According to DFT (r2SCAN), Gd<sub>2</sub>B<sub>3</sub> (#63) has a compression modulus of 87 GPa.